Relaxed structures from a DFT study of As substituting for Si at the metastable form of the coincidence interface of Si-terminated NiSi2(111) with O-terminated α-quartz SiO2(0001)

They can include metastable forms and reference structures, such as a clean host or a free molecule. Learned potentials proposed many of the starting structures, and made any amorphous part.

A slab (AsNi37O48Si93, net moment 3.8 μB), relaxed in r2SCAN with the first 33 atoms held:
179
Lattice="9.52 3.2978 0 -7.616 6.5957 0 0 0 39.92" pbc="T T F"
Si -4.725 6.438 15.118
Si 0.007 7.894 15.111
Si -1.216 3.281 15.294
Si 3.422 4.505 15.457
O 3.299 1.285 15.722
O 0.062 6.481 15.89
O -1.65 4.631 16.091
O -0.281 2.346 16.247
O 0.057 9.114 16.187
O -5.008 5.403 16.331
O 2.869 5.795 16.277
O 3.897 3.492 16.68
Si -0.904 5.771 17.042
Si 3.814 1.872 17.183
Si 0.181 2.374 17.831
Si 2.185 5.782 17.799
Si 0.182 8.958 17.827
Si -5.48 5.61 17.904
Si 5.989 5.664 18.043
Ni -1.783 7.681 18.413
Ni 2.107 1.283 18.648
Ni 0.314 4.602 18.624
Ni 4.049 4.513 18.654
Ni 2.094 7.889 18.708
Ni -3.618 4.494 18.822
Ni 7.812 4.509 18.758
Si 5.904 3.304 19.25
Si 0.221 0.179 19.264
Si 2.149 3.438 19.348
Si -1.619 3.474 19.327
Si -3.626 6.698 19.329
Si 3.986 6.716 19.282
Si 0.19 6.78 19.31
O 2.375 9.029 6.499
O -2.166 7.37 6.63
O 0.917 4.118 6.867
O 5.608 5.749 6.882
O 2.714 2.305 7.58
O 7.409 3.98 7.661
O -0.721 0.847 8.048
Si 1.936 9.238 8.041
O 4.069 2.454 8.066
Si 1.758 3.572 8.133
Si -2.756 7.573 8.12
Si 6.48 5.288 8.161
O -3.749 6.402 8.603
O 0.892 8.165 8.629
O -2.022 3.092 8.764
O 2.734 4.645 8.852
O -6.349 6.037 9.075
O 0.669 3.003 9.194
O 5.407 4.816 9.286
O -1.659 7.823 9.283
Si -4.889 6.229 9.725
Si -0.812 3.176 9.828
Si -0.18 8.154 9.826
Si 3.931 4.665 9.933
O -0.834 4.636 10.512
O 7.407 2.964 10.629
O -4.492 4.939 10.63
O 2.666 0.953 10.655
O 3.833 3.349 10.869
O 3.71 5.947 10.893
O 0.285 7.013 10.869
O -1.08 2.078 10.984
Si 3.14 2.123 11.643
Si -0.284 5.695 11.582
Si 7.878 4.058 11.707
Si 4.321 7.214 11.66
O 3.107 7.997 12.367
O 1.819 2.616 12.454
O 0.934 5.101 12.483
O -1.556 6.101 12.492
O 9.085 3.492 12.609
O 4.26 1.539 12.652
O 6.619 4.404 12.681
O 5.374 6.716 12.799
Si 1.165 3.769 13.372
Si -2.434 7.064 13.414
Si 2.335 8.976 13.363
Si 5.898 5.458 13.666
O -0.311 3.442 13.963
O -3.429 6.056 14.233
O 1.319 8.035 14.207
O -6.095 6.474 14.27
O -1.41 7.942 14.334
O 4.644 4.795 14.465
O 2.167 3.959 14.629
O -2.599 2.597 14.845
Si -1.711 7.782 20.762
Si 2.133 1.24 20.9
Si 0.259 4.537 20.887
Si 4.038 4.472 20.884
Si 2.122 7.829 20.936
Si -3.537 4.549 21.002
Si 7.845 4.531 20.964
Ni 0.225 0.138 21.739
Ni 5.941 3.376 21.675
Ni -3.586 6.74 21.745
Ni 0.201 6.738 21.719
Ni 4.048 6.691 21.677
Ni -1.635 3.431 21.751
Ni 2.142 3.429 21.757
Si -5.487 5.613 22.434
Si 2.116 5.636 22.426
Si 5.958 5.597 22.418
Si 0.25 2.326 22.472
Si 4.038 2.322 22.459
Si -1.675 5.639 22.467
Si 0.225 8.921 22.454
Si 0.226 0.131 24.046
Si -1.657 3.431 24.04
Si 2.143 3.424 24.041
Si 5.937 3.408 23.994
Si -3.574 6.726 24.035
Si 0.215 6.736 24.023
Si 4.036 6.715 24.001
Ni 0.245 2.329 24.814
Ni 4.045 2.318 24.806
Ni -5.477 5.613 24.783
Ni -1.675 5.631 24.817
Ni 2.12 5.636 24.772
Ni 5.947 5.61 24.751
Ni 0.215 8.931 24.812
Si 4.031 4.525 25.512
Si 2.129 7.827 25.549
Si 2.144 1.218 25.572
Si -3.573 4.508 25.557
Si 0.228 4.53 25.571
Si 7.85 4.538 25.564
Si -1.681 7.821 25.599
Si 0.239 2.338 27.14
Si 4.032 2.301 27.139
Si -5.469 5.612 27.132
Si 2.119 5.636 27.113
Si 5.932 5.609 27.096
Si -1.682 5.645 27.151
Si 0.217 8.933 27.152
Ni 4.012 4.5 27.792
Ni 2.133 7.83 27.845
Ni 2.131 1.218 27.886
Ni -3.558 4.495 27.872
Ni 0.218 4.55 27.888
Ni 7.856 4.555 27.873
Ni -1.695 7.826 27.936
Si 4.025 6.692 28.636
Si 0.233 0.111 28.677
Si -1.665 3.437 28.732
Si 2.115 3.42 28.684
Si 5.936 3.463 28.671
Si -3.606 6.689 28.715
Si 0.235 6.769 28.7
Si 3.987 4.446 30.128
Si 7.909 4.546 30.224
Si 0.217 4.671 30.235
Si 2.189 1.246 30.314
Si -3.544 4.449 30.275
Si 2.145 7.788 30.264
Si -1.799 7.902 30.355
Ni 4.085 6.667 30.848
Ni 1.998 3.506 30.944
Ni 6.039 3.577 30.924
Ni -7.343 6.688 30.916
Ni -3.671 6.549 30.979
Ni 0.172 6.862 30.965
Ni -1.562 3.455 31.062
Ni 4.006 2.323 31.347
Si 0.295 2.228 31.772
Si -1.741 5.768 31.79
Si -5.563 5.49 31.86
Si 5.993 5.678 31.867
Si 0.206 9.013 31.877
Si 1.617 5.432 32.261
Ni 4.027 4.663 32.372
As 5.258 2.863 33.13
Si -0.516 4.425 33.211
Si 3.435 6.705 33.189
Si -0.141 0.294 33.352
Si -1.599 2.376 33.389

A slab (AsNi37O48Si93, net moment 3.8 μB), relaxed in r2SCAN with the first 33 atoms held:
179
Lattice="9.52 3.2978 0 -7.616 6.5957 0 0 0 39.92" pbc="T T F"
Si -4.725 6.438 15.118
Si 0.007 7.894 15.111
Si -1.216 3.281 15.294
Si 3.422 4.505 15.457
O 3.299 1.285 15.722
O 0.062 6.481 15.89
O -1.65 4.631 16.091
O -0.281 2.346 16.247
O 0.057 9.114 16.187
O -5.008 5.403 16.331
O 2.869 5.795 16.277
O 3.897 3.492 16.68
Si -0.904 5.771 17.042
Si 3.814 1.872 17.183
Si 0.181 2.374 17.831
Si 2.185 5.782 17.799
Si 0.182 8.958 17.827
Si -5.48 5.61 17.904
Si 5.989 5.664 18.043
Ni -1.783 7.681 18.413
Ni 2.107 1.283 18.648
Ni 0.314 4.602 18.624
Ni 4.049 4.513 18.654
Ni 2.094 7.889 18.708
Ni -3.618 4.494 18.822
Ni 7.812 4.509 18.758
Si 5.904 3.304 19.25
Si 0.221 0.179 19.264
Si 2.149 3.438 19.348
Si -1.619 3.474 19.327
Si -3.626 6.698 19.329
Si 3.986 6.716 19.282
Si 0.19 6.78 19.31
O 2.362 9.021 6.497
O -2.155 7.38 6.637
O 0.924 4.124 6.864
O 5.604 5.745 6.887
O 2.722 2.312 7.577
O 7.405 3.975 7.668
O -0.723 0.844 8.048
Si 1.934 9.234 8.041
O 4.074 2.458 8.075
Si 1.763 3.576 8.131
Si -2.751 7.578 8.125
Si 6.478 5.287 8.166
O -3.744 6.404 8.601
O 0.894 8.162 8.638
O -2.021 3.09 8.764
O 2.735 4.649 8.855
O -6.344 6.037 9.066
O 0.671 3.005 9.187
O 5.407 4.82 9.295
O -1.658 7.827 9.293
Si -4.887 6.23 9.721
Si -0.809 3.178 9.825
Si -0.178 8.157 9.835
Si 3.93 4.669 9.94
O -0.831 4.641 10.505
O 2.664 0.956 10.648
O 7.413 2.968 10.634
O -4.492 4.941 10.628
O 3.829 3.353 10.875
O 3.706 5.951 10.899
O 0.283 7.017 10.882
O -1.07 2.082 10.983
Si 3.142 2.12 11.642
Si -0.281 5.691 11.584
Si 7.875 4.068 11.71
Si 4.312 7.223 11.66
O 3.094 8.017 12.349
O 1.824 2.604 12.461
O 0.94 5.09 12.476
O -1.55 6.086 12.503
O 4.268 1.529 12.641
O 9.07 3.504 12.631
O 6.607 4.425 12.667
O 5.356 6.731 12.811
Si 1.167 3.762 13.372
Si -2.431 7.058 13.414
Si 2.329 8.982 13.364
Si 5.891 5.469 13.665
O -0.31 3.441 13.964
O -3.429 6.056 14.234
O 1.321 8.033 14.208
O -6.095 6.473 14.27
O -1.409 7.942 14.332
O 4.644 4.796 14.466
O 2.167 3.958 14.63
O -2.6 2.602 14.842
Si -1.717 7.779 20.764
Si 2.134 1.246 20.896
Si 0.26 4.531 20.886
Si 4.041 4.472 20.884
Si 2.123 7.829 20.936
Si 7.843 4.528 20.963
Si -3.537 4.552 21.003
Ni 0.229 0.14 21.731
Ni -1.636 3.426 21.747
Ni 5.942 3.372 21.682
Ni 0.201 6.731 21.707
Ni 4.05 6.694 21.678
Ni 2.148 3.434 21.766
Ni -3.594 6.741 21.756
Si -5.492 5.614 22.448
Si 2.119 5.64 22.435
Si 5.957 5.595 22.418
Si 0.233 8.914 22.444
Si 0.253 2.327 22.469
Si 4.037 2.323 22.476
Si -1.676 5.637 22.457
Si 0.225 0.136 24.038
Si -1.661 3.429 24.035
Si 5.94 3.399 24
Si -3.59 6.73 24.044
Si 0.214 6.723 24.011
Si 4.037 6.718 24.003
Si 2.149 3.434 24.051
Ni 0.247 2.341 24.812
Ni 4.045 2.324 24.834
Ni -5.502 5.613 24.813
Ni -1.687 5.629 24.794
Ni 5.945 5.605 24.753
Ni 2.124 5.653 24.788
Ni 0.229 8.908 24.787
Si -3.58 4.509 25.537
Si 4.028 4.533 25.531
Si 7.856 4.516 25.528
Si 2.137 1.225 25.584
Si 0.223 4.546 25.56
Si -1.672 7.816 25.587
Si 2.118 7.826 25.611
Si 0.242 2.34 27.136
Si -1.684 5.637 27.126
Si 2.12 5.646 27.138
Si 5.94 5.602 27.094
Si 0.232 8.898 27.132
Si 4.042 2.308 27.163
Si -5.489 5.618 27.164
Ni -3.567 4.499 27.841
Ni 4.022 4.52 27.824
Ni 7.865 4.503 27.809
Ni 2.133 1.229 27.906
Ni 0.215 4.565 27.863
Ni -1.669 7.809 27.909
Ni 2.113 7.825 27.963
Si -1.665 3.397 28.626
Si 5.945 3.422 28.618
Si 0.248 0.141 28.73
Si 2.105 3.449 28.657
Si -3.574 6.697 28.676
Si 4.045 6.703 28.66
Si 0.189 6.746 28.796
Si 4.044 4.438 30.18
Si -3.542 4.455 30.222
Si 7.905 4.474 30.152
Si 2.229 1.29 30.339
Si 0.156 4.634 30.257
Si -1.766 7.817 30.442
Si 2.128 7.867 30.36
Ni 6.023 3.462 30.829
Ni -1.607 3.356 30.872
Ni 1.995 3.595 30.902
Ni -3.612 6.576 30.903
Ni 4.087 6.691 30.895
Ni 0.305 0.183 31.028
Ni 0.171 6.789 31.107
Ni 3.994 2.37 31.39
Si 5.991 5.518 31.733
Si -5.461 5.577 31.839
Si 2.024 5.734 31.782
Si 0.322 2.348 31.874
Si -1.8 5.521 31.862
Si 0.196 9.028 31.859
Ni 3.857 4.755 32.479
Si 2.632 2.876 33.08
Si -1.722 2.572 33.165
Si 4.54 6.991 33.325
Si -0.33 0.415 33.433
As -2.674 4.604 34.005

A slab (Ni37O48Si94, net moment 3.8 μB), relaxed in r2SCAN with the first 33 atoms held:
179
Lattice="9.52 3.2978 0 -7.616 6.5957 0 0 0 39.92" pbc="T T F"
Si -4.725 6.438 15.118
Si 0.007 7.894 15.111
Si -1.216 3.281 15.294
Si 3.422 4.505 15.457
O 3.299 1.285 15.722
O 0.062 6.481 15.89
O -1.65 4.631 16.091
O -0.281 2.346 16.247
O 0.057 9.114 16.187
O -5.008 5.403 16.331
O 2.869 5.795 16.277
O 3.897 3.492 16.68
Si -0.904 5.771 17.042
Si 3.814 1.872 17.183
Si 0.181 2.374 17.831
Si 2.185 5.782 17.799
Si 0.182 8.958 17.827
Si -5.48 5.61 17.904
Si 5.989 5.664 18.043
Ni -1.783 7.681 18.413
Ni 2.107 1.283 18.648
Ni 0.314 4.602 18.624
Ni 4.049 4.513 18.654
Ni 2.094 7.889 18.708
Ni -3.618 4.494 18.822
Ni 7.812 4.509 18.758
Si 5.904 3.304 19.25
Si 0.221 0.179 19.264
Si 2.149 3.438 19.348
Si -1.619 3.474 19.327
Si -3.626 6.698 19.329
Si 3.986 6.716 19.282
Si 0.19 6.78 19.31
O 2.365 9.022 6.497
O -2.158 7.377 6.635
O 0.924 4.124 6.864
O 5.604 5.745 6.887
O 2.721 2.312 7.577
O 7.405 3.976 7.667
O -0.723 0.844 8.047
Si 1.934 9.235 8.041
O 4.074 2.458 8.072
Si 1.763 3.576 8.131
Si -2.752 7.577 8.124
Si 6.479 5.287 8.165
O -3.746 6.405 8.602
O 0.893 8.163 8.636
O -2.021 3.091 8.764
O 2.735 4.649 8.855
O -6.346 6.038 9.068
O 0.67 3.005 9.187
O 5.408 4.82 9.294
O -1.658 7.826 9.291
Si -4.888 6.23 9.722
Si -0.809 3.178 9.825
Si -0.179 8.156 9.834
Si 3.93 4.669 9.939
O -0.83 4.64 10.506
O 7.411 2.968 10.633
O -4.492 4.94 10.628
O 2.664 0.955 10.65
O 3.83 3.352 10.873
O 3.707 5.949 10.899
O 0.284 7.017 10.88
O -1.072 2.081 10.983
Si 3.142 2.12 11.642
Si -0.282 5.693 11.584
Si 7.876 4.067 11.709
Si 4.315 7.221 11.661
O 3.098 8.012 12.354
O 1.823 2.607 12.46
O 0.939 5.093 12.478
O -1.552 6.089 12.5
O 4.266 1.531 12.643
O 9.074 3.502 12.625
O 6.611 4.42 12.671
O 5.361 6.729 12.808
Si 1.166 3.764 13.372
Si -2.432 7.059 13.414
Si 2.33 8.981 13.364
Si 5.893 5.467 13.666
O -0.311 3.441 13.963
O -3.429 6.056 14.234
O 1.321 8.034 14.208
O -6.095 6.473 14.27
O -1.409 7.942 14.332
O 4.643 4.797 14.465
O 2.167 3.958 14.63
O -2.6 2.6 14.844
Si -1.715 7.78 20.761
Si 2.132 1.246 20.897
Si 0.26 4.536 20.887
Si 4.04 4.47 20.884
Si 2.123 7.829 20.936
Si -3.541 4.549 21.004
Si 7.844 4.528 20.963
Ni 0.228 0.14 21.734
Ni -1.635 3.429 21.744
Ni 5.942 3.37 21.676
Ni -3.594 6.741 21.748
Ni 0.202 6.737 21.714
Ni 4.047 6.69 21.682
Ni 2.145 3.433 21.764
Si -5.491 5.613 22.444
Si 2.115 5.637 22.438
Si 5.958 5.593 22.415
Si 0.251 2.327 22.469
Si 4.038 2.322 22.468
Si -1.677 5.639 22.457
Si 0.231 8.919 22.451
Si 0.228 0.134 24.041
Si -1.659 3.431 24.032
Si 2.146 3.429 24.049
Si 5.941 3.4 23.994
Si -3.585 6.729 24.036
Si 0.217 6.733 24.019
Si 4.035 6.711 24.008
Ni 5.95 5.601 24.744
Ni 0.242 2.336 24.812
Ni 4.046 2.319 24.822
Ni -5.49 5.608 24.802
Ni -1.681 5.636 24.791
Ni 2.115 5.642 24.795
Ni 0.228 8.924 24.805
Si -3.57 4.504 25.538
Si 4.032 4.528 25.52
Si 2.138 1.222 25.571
Si 0.214 4.538 25.573
Si 7.855 4.528 25.558
Si -1.672 7.822 25.591
Si 2.122 7.827 25.589
Si 0.243 2.336 27.137
Si -5.473 5.614 27.147
Si -1.68 5.647 27.12
Si 2.11 5.633 27.137
Si 5.948 5.596 27.085
Si 0.237 8.923 27.147
Si 4.049 2.308 27.15
Ni -3.547 4.487 27.839
Ni 4.025 4.512 27.808
Ni 2.143 1.224 27.889
Ni 0.192 4.547 27.89
Ni 7.87 4.532 27.869
Ni -1.661 7.829 27.921
Ni 2.127 7.827 27.918
Si 2.111 3.44 28.643
Si 4.049 6.696 28.63
Si 0.263 0.136 28.712
Si -1.667 3.402 28.728
Si 5.948 3.445 28.653
Si -3.568 6.693 28.658
Si 0.212 6.743 28.749
Si -3.56 4.437 30.201
Si 4.04 4.424 30.154
Si 7.931 4.494 30.224
Si 2.259 1.274 30.314
Si 0.143 4.608 30.273
Si 2.134 7.856 30.295
Si -1.758 7.864 30.4
Ni 6.035 3.508 30.881
Ni 1.996 3.58 30.884
Ni -3.583 6.556 30.887
Ni 4.043 6.665 30.854
Ni 0.35 0.156 30.998
Ni 0.195 6.799 31.037
Ni -1.649 3.359 31.074
Ni 4.009 2.359 31.357
Si 2.025 5.727 31.739
Si -5.43 5.535 31.795
Si -1.701 5.665 31.789
Si 0.209 8.985 31.817
Si 0.402 2.292 31.918
Si 5.959 5.562 31.864
Ni 3.845 4.719 32.442
Si 2.653 2.832 33.06
Si -1.508 2.147 33.294
Si 4.42 6.924 33.322
Si 9.325 3.382 33.384
Si -2.623 4.135 33.368

A slab (AsNi37O48Si93, net moment 3.8 μB), relaxed in r2SCAN with the first 33 atoms held:
179
Lattice="9.52 3.2978 0 -7.616 6.5957 0 0 0 39.92" pbc="T T F"
Si -4.725 6.438 15.118
Si 0.007 7.894 15.111
Si -1.216 3.281 15.294
Si 3.422 4.505 15.457
O 3.299 1.285 15.722
O 0.062 6.481 15.89
O -1.65 4.631 16.091
O -0.281 2.346 16.247
O 0.057 9.114 16.187
O -5.008 5.403 16.331
O 2.869 5.795 16.277
O 3.897 3.492 16.68
Si -0.904 5.771 17.042
Si 3.814 1.872 17.183
Si 0.181 2.374 17.831
Si 2.185 5.782 17.799
Si 0.182 8.958 17.827
Si -5.48 5.61 17.904
Si 5.989 5.664 18.043
Ni -1.783 7.681 18.413
Ni 2.107 1.283 18.648
Ni 0.314 4.602 18.624
Ni 4.049 4.513 18.654
Ni 2.094 7.889 18.708
Ni -3.618 4.494 18.822
Ni 7.812 4.509 18.758
Si 5.904 3.304 19.25
Si 0.221 0.179 19.264
Si 2.149 3.438 19.348
Si -1.619 3.474 19.327
Si -3.626 6.698 19.329
Si 3.986 6.716 19.282
Si 0.19 6.78 19.31
O 2.369 9.025 6.498
O -2.163 7.371 6.633
O 0.917 4.117 6.867
O 5.606 5.748 6.884
O 2.715 2.305 7.58
O 7.406 3.978 7.663
O -0.723 0.845 8.048
Si 1.933 9.235 8.041
O 4.07 2.454 8.067
Si 1.758 3.571 8.133
Si -2.756 7.573 8.122
Si 6.478 5.287 8.163
O -3.75 6.403 8.603
O 0.891 8.163 8.632
O -2.022 3.091 8.764
O 2.732 4.645 8.853
O -6.35 6.037 9.072
O 0.668 3.001 9.193
O 5.405 4.817 9.288
O -1.66 7.823 9.287
Si -4.891 6.227 9.724
Si -0.812 3.176 9.828
Si -0.181 8.155 9.829
Si 3.929 4.664 9.935
O -0.832 4.639 10.508
O 7.407 2.966 10.628
O -4.494 4.935 10.626
O 2.664 0.949 10.656
O 3.831 3.346 10.868
O 3.706 5.943 10.898
O 0.284 7.016 10.875
O -1.08 2.081 10.986
Si 3.14 2.12 11.643
Si -0.284 5.694 11.583
Si 7.878 4.06 11.707
Si 4.319 7.213 11.66
O 3.107 7.998 12.366
O 1.821 2.612 12.456
O 0.936 5.097 12.481
O -1.555 6.094 12.495
O 4.262 1.535 12.649
O 9.085 3.492 12.609
O 6.619 4.404 12.681
O 5.374 6.716 12.799
Si 1.165 3.766 13.372
Si -2.433 7.061 13.414
Si 2.335 8.976 13.363
Si 5.898 5.459 13.666
O -0.311 3.441 13.963
O -3.429 6.055 14.233
O 1.319 8.036 14.206
O -6.096 6.474 14.271
O -1.41 7.941 14.334
O 4.644 4.796 14.465
O 2.167 3.958 14.629
O -2.599 2.598 14.845
Si -1.71 7.784 20.764
Si 2.129 1.244 20.896
Si 0.26 4.539 20.887
Si 4.036 4.473 20.884
Si 2.123 7.832 20.936
Si 7.846 4.535 20.964
Si -3.539 4.552 21.003
Ni 0.226 0.14 21.741
Ni 5.942 3.381 21.672
Ni -3.591 6.746 21.74
Ni 0.205 6.74 21.722
Ni 4.049 6.692 21.679
Ni -1.637 3.436 21.755
Ni 2.142 3.43 21.761
Si -5.487 5.615 22.435
Si 2.12 5.635 22.434
Si 5.958 5.599 22.425
Si 0.248 2.329 22.473
Si 4.04 2.327 22.462
Si -1.678 5.648 22.464
Si 0.225 8.925 22.454
Si 0.226 0.134 24.046
Si -1.662 3.443 24.043
Si 2.143 3.422 24.046
Si 5.939 3.413 23.991
Si -3.581 6.735 24.028
Si 0.221 6.739 24.024
Si 4.038 6.713 24.005
Ni 0.237 2.334 24.818
Ni 4.052 2.324 24.809
Ni -5.476 5.61 24.788
Ni 2.127 5.63 24.784
Ni 5.949 5.612 24.761
Ni -1.683 5.656 24.804
Ni 0.217 8.934 24.809
Si 4.038 4.522 25.538
Si 2.125 7.827 25.546
Si 2.144 1.223 25.556
Si -3.564 4.514 25.558
Si 0.214 4.541 25.554
Si 7.85 4.534 25.578
Si -1.676 7.839 25.617
Si 0.235 2.34 27.141
Si 4.042 2.31 27.146
Si -5.469 5.614 27.135
Si 2.117 5.625 27.122
Si 5.942 5.603 27.111
Si -1.692 5.675 27.136
Si 0.226 8.938 27.151
Ni 4.028 4.495 27.833
Ni 2.126 7.824 27.836
Ni 2.138 1.222 27.858
Ni -3.544 4.5 27.872
Ni 7.862 4.543 27.9
Ni 0.185 4.564 27.85
Ni -1.676 7.858 27.968
Si 2.086 3.439 28.638
Si 4.023 6.697 28.609
Si 0.261 0.11 28.68
Si -3.59 6.711 28.691
Si 0.23 6.762 28.714
Si -1.661 3.426 28.758
Si 5.944 3.467 28.752
Si 3.982 4.425 30.186
Si 7.952 4.524 30.243
Si 0.137 4.645 30.194
Si 2.153 7.765 30.247
Si 2.199 1.269 30.286
Si -3.557 4.467 30.253
Si -1.76 7.945 30.424
Ni 4.065 6.664 30.806
Ni 1.891 3.499 30.864
Ni -3.655 6.59 30.935
Ni -7.296 6.673 30.925
Ni 6.033 3.615 31.034
Ni 0.173 6.815 30.995
Ni -1.588 3.412 31.12
Ni 3.973 2.376 31.362
Si -5.518 5.478 31.799
Si -1.791 5.763 31.779
Si 0.337 8.977 31.774
Si 5.851 5.745 31.913
Si 0.323 2.096 31.986
Si 1.439 5.37 32.3
Ni 3.532 4.735 32.39
Si 2.505 2.769 33.031
Si -1.674 2.383 33.319
Si -0.703 4.5 33.344
Si 4.083 6.795 33.251
As 6.649 3.504 33.419

A slab (Ni37O48Si94, net moment 3.8 μB), relaxed in r2SCAN with the first 33 atoms held:
179
Lattice="9.52 3.2978 0 -7.616 6.5957 0 0 0 39.92" pbc="T T F"
Si -4.725 6.438 15.118
Si 0.007 7.894 15.111
Si -1.216 3.281 15.294
Si 3.422 4.505 15.457
O 3.299 1.285 15.722
O 0.062 6.481 15.89
O -1.65 4.631 16.091
O -0.281 2.346 16.247
O 0.057 9.114 16.187
O -5.008 5.403 16.331
O 2.869 5.795 16.277
O 3.897 3.492 16.68
Si -0.904 5.771 17.042
Si 3.814 1.872 17.183
Si 0.181 2.374 17.831
Si 2.185 5.782 17.799
Si 0.182 8.958 17.827
Si -5.48 5.61 17.904
Si 5.989 5.664 18.043
Ni -1.783 7.681 18.413
Ni 2.107 1.283 18.648
Ni 0.314 4.602 18.624
Ni 4.049 4.513 18.654
Ni 2.094 7.889 18.708
Ni -3.618 4.494 18.822
Ni 7.812 4.509 18.758
Si 5.904 3.304 19.25
Si 0.221 0.179 19.264
Si 2.149 3.438 19.348
Si -1.619 3.474 19.327
Si -3.626 6.698 19.329
Si 3.986 6.716 19.282
Si 0.19 6.78 19.31
O 2.368 9.024 6.498
O -2.163 7.373 6.632
O 0.918 4.118 6.866
O 5.604 5.746 6.883
O 2.715 2.306 7.58
O 7.406 3.977 7.663
O -0.724 0.844 8.048
Si 1.933 9.235 8.041
O 4.07 2.454 8.068
Si 1.758 3.572 8.132
Si -2.756 7.573 8.121
Si 6.478 5.286 8.162
O -3.75 6.402 8.602
O 0.891 8.162 8.632
O -2.023 3.09 8.763
O 2.732 4.645 8.853
O -6.35 6.037 9.072
O 0.667 3.002 9.191
O 5.405 4.817 9.289
O -1.66 7.822 9.286
Si -4.89 6.227 9.723
Si -0.813 3.175 9.827
Si -0.181 8.153 9.829
Si 3.929 4.665 9.935
O -0.834 4.637 10.509
O 7.407 2.964 10.63
O -4.494 4.936 10.627
O 2.664 0.951 10.654
O 3.83 3.348 10.869
O 3.706 5.945 10.897
O 0.283 7.013 10.874
O -1.08 2.079 10.984
Si 3.141 2.119 11.643
Si -0.283 5.692 11.583
Si 7.877 4.059 11.707
Si 4.319 7.214 11.66
O 3.106 8 12.365
O 1.822 2.609 12.458
O 0.937 5.094 12.479
O -1.552 6.092 12.498
O 4.264 1.533 12.646
O 9.084 3.493 12.611
O 6.618 4.406 12.68
O 5.372 6.717 12.799
Si 1.166 3.765 13.372
Si -2.433 7.06 13.414
Si 2.334 8.977 13.363
Si 5.897 5.46 13.666
O -0.311 3.441 13.963
O -3.429 6.056 14.233
O 1.319 8.035 14.207
O -6.096 6.474 14.271
O -1.41 7.941 14.334
O 4.644 4.796 14.465
O 2.167 3.959 14.629
O -2.599 2.599 14.845
Si -1.714 7.781 20.762
Si 2.131 1.242 20.897
Si 0.26 4.535 20.886
Si 4.038 4.471 20.884
Si 2.123 7.828 20.937
Si -3.538 4.546 21.003
Si 7.845 4.527 20.964
Ni 0.227 0.136 21.739
Ni 5.94 3.373 21.675
Ni -3.591 6.739 21.743
Ni 0.2 6.736 21.714
Ni 4.048 6.69 21.682
Ni -1.633 3.427 21.751
Ni 2.145 3.43 21.759
Si -5.487 5.613 22.441
Si 2.115 5.635 22.431
Si 5.959 5.594 22.42
Si 0.253 2.324 22.471
Si 4.037 2.319 22.465
Si -1.678 5.638 22.46
Si 0.226 8.92 22.453
Si 0.226 0.128 24.046
Si -1.657 3.426 24.039
Si 2.143 3.424 24.043
Si 5.934 3.402 23.994
Si -3.583 6.724 24.032
Si 0.209 6.733 24.018
Si 4.036 6.711 24.007
Ni 0.25 2.327 24.817
Ni 4.042 2.312 24.815
Ni -5.482 5.608 24.798
Ni -1.685 5.63 24.799
Ni 2.112 5.641 24.778
Ni 5.949 5.603 24.753
Ni 0.215 8.925 24.805
Si 4.024 4.522 25.505
Si 2.141 1.215 25.587
Si -3.573 4.504 25.556
Si 0.214 4.531 25.563
Si 7.857 4.529 25.562
Si -1.68 7.817 25.598
Si 2.121 7.831 25.566
Si 0.245 2.334 27.142
Si -5.47 5.62 27.148
Si -1.695 5.642 27.132
Si 2.101 5.636 27.117
Si 5.945 5.596 27.095
Si 0.227 8.929 27.145
Si 4.034 2.294 27.151
Ni 4.006 4.502 27.781
Ni 2.136 1.214 27.917
Ni -3.557 4.482 27.871
Ni 7.875 4.541 27.87
Ni 0.19 4.554 27.872
Ni -1.676 7.819 27.93
Ni 2.126 7.84 27.873
Si 5.94 3.449 28.63
Si 4.02 6.688 28.599
Si 0.245 0.132 28.739
Si -1.659 3.415 28.747
Si 2.084 3.433 28.667
Si -3.581 6.688 28.72
Si 0.225 6.752 28.72
Si 3.966 4.401 30.098
Si -3.571 4.44 30.245
Si 7.924 4.521 30.243
Si 0.159 4.634 30.247
Si 2.146 7.814 30.258
Si 2.201 1.24 30.363
Si -1.745 7.872 30.384
Ni 4.021 6.609 30.807
Ni 1.975 3.581 30.922
Ni 5.983 3.579 30.861
Ni 0.274 0.107 31.026
Ni -3.606 6.52 30.972
Ni 0.204 6.82 30.993
Ni -1.611 3.399 31.086
Ni 4.001 2.293 31.301
Si -5.509 5.475 31.828
Si -1.679 5.692 31.812
Si 5.883 5.706 31.788
Si 0.193 8.996 31.831
Si 2.048 5.768 31.944
Si 0.271 2.239 32.05
Ni 3.98 4.484 32.395
Si 2.584 2.655 32.993
Si 6.146 3.584 33.268
Si 3.888 6.748 33.266
Si -1.912 2.291 33.396
Si -0.678 4.22 33.398
